Computed values

Ta3NbCr8 in P-4m2; LAK (remark: doubtful: it includes the strain energy of another functional's geometry); mixing enthalpy with respect to Fd-3m TaCr2 and Fd-3m NbCr2: -0.265 meV atom⁻¹